Calculated properties

Crystal	Symmetry	System	Functional	Remark	Result
HfO2 (hafnium oxide)	No. 29	C_{O}–C_{O}, charge +1, at a 4-fold site of O, C1 symmetry	r2SCAN	-	bond length r(C–C) in the defect center 1.312 Å; total magnetic moment (spin contribution) 1 Bohr magnetons
pristine (110) facet of InP	-	reaction PH2C(CH3)3(g) → PHC(CH3)3* + H* (dissociative adsorption; PHC(CH3)3 goes to the In atom and H to the P atom) at two top atoms that face each other across a trough (bare In and bare P), 1.47 nm² cell	rev-vdW-DF2//r2SCAN+rVV10	r2SCAN+rVV10 missed its lab check on barriers	reaction barrier with respect to the adsorbed initial state 0.61 eV; transition state energy ETS referenced to the non-interacting reactants -0.43 eV; energy barrier in the reverse direction 0.12 eV
Ga-Zn-O in the amorphous phase (Ga:Zn at. ratio 5:1)	-	Ga atom (bonded to 4 O; 2.85 Å from the defect) at an O vacancy holding one H (charge +1; as H on metal; the missing O was bonded to 3 Ga; nearest metals Ga at 1.8 Å, Ga at 2.1 Å, Ga at 2.9 Å, Ga at 3.1 Å and Ga at 3.7 Å)	HSE06 on r2SCAN geometries	such values missed their lab check; a learned potential made the glass; includes a lasting rearrangement of the glass	⁷¹Ga C_Q -30.0 MHz
the gas-phase dissociative ionization e⁻ + Cu(acac)(py) → Cu(acac)⁺ + pyridine + 2 e⁻	-	acac: acetylacetonato, py: pyridine	ωB97M-V//ωB97X-D3(BJ)	not checked against measurements; the double hybrid and the other functionals disagree	Eth (thermochemical, 0 K) 9.04 eV
reaction Hf(CH3)2Cp2* → Hf(CH3)Cp2* + CH3* on Hf/N-terminated HfN(100)	-	-	harmonic transition-state theory on r2SCAN+rVV10//rev-vdW-DF2	the same calculation in rev-vdW-DF2 missed its lab check on barriers; an adsorbed state has a lower form, perhaps behind a barrier	200 °C forward rate constant, log10(k/s⁻¹) 6.0; 300 °C forward rate constant, log10(k/s⁻¹) 7.0; 400 °C forward rate constant, log10(k/s⁻¹) 7.7
SiO2 (amorphous, 4.1 surface OH per nm²)	-	V atom (in ClOV; bonded to O and Cl, and to 2 O of the surface) of the adsorbed product of the step O-H* + O-VOCl2* → (O)2VOCl* + HCl (earlier: VOCl3 binds at O-H and loses Cl as HCl), coverage 0.69 per nm²	r2SCAN ΔSCF on r2SCAN+rVV10 geometries	not checked against measurements; one small patch, and a learned potential made the glass; the surface is metastable, as it has a lower form; the product may have lower forms; less sure for a transition metal in a compound	V 2p3/2 CLS, initial-state component, relative to V bonded to O and 3 Cl in VOCl3(g) 0.26 eV
Pd2Si (palladium silicide)	No. 189	Li_{i}	r2SCAN	not checked against measurements	solution energy of Li relative to bulk Li -0.35 eV
the gas-phase protolysis SiF(NH2)3 + NH3 → Si(NH2)4 + HF	-	-	ωB97X-D3(BJ)	-	reacting Si-F bond length in reactant 1 1.61 Å; MBO of the reacting Si–F bond in reactant 1 1.09; Hirshfeld charge q_Si in reactant 1 0.50 e; internuclear distance of the reacting H–N bond in the second reactant 1.01 Å; Mayer bond order in reactant 2 of the H–N bond involved in the reaction 1.00
Ti substituting for Al at the Σ5 (310)[001] symmetric tilt grain boundary in θ-CuAl2	-	2.2 solute atoms per nm²	r2SCAN	may include another fault beside the boundary	nearest-neighbor Ti-Al distance (shortest) 2.71 Å; nearest-neighbor Ti-Cu distance (shortest) 2.91 Å; net Bader charge of the Ti solute atom 1.06 e; Δδn (normal expansion, relative to clean GB) -0.02 Å
bimolecular gas-phase exchange GaH2(CH3) + AlH3 → GaH3 + AlH2(CH3)	-	-	PW6B95-D3(BJ)//ωB97X-D3(BJ)	not checked against measurements	ΔHr(T = 298 K) -11.5 kJ mol⁻¹
zinc-blende Si0.5Ge0.5	-	Nb_{Si}, an ordered alloy, charge -1, spin 1, about Td symmetry, nucleus: Nb with 4 Ge at 2.53 Å, part of the defect and with the most spin	DD-PBE0 on HSE06 geometries	-	net spin within the atom's Voronoi cell 1.468 electrons
hydroxylated β-Ga2O3 substrate, (010) face, OH site density 5.8 nm^-2 (terminal) and 5.8 nm^-2 (bridging)	-	reaction O-Ga(NMe2)2* + H2O → O-Ga(NMe2)(OH)* + HNMe2 (co-reactant's ligand exchange; following O-H* + Ga(NMe2)3 → O-Ga(NMe2)2* + HNMe2; the grafted Ga is bonded to one O and one OH of the surface), 1.37 nm² cell	HSE06-D3(BJ)//r2SCAN+rVV10	not checked against measurements; other bonds change too	overall reaction energy, from separated reactants to separated products -0.03 eV; ΔE_des of the gaseous product 0.71 eV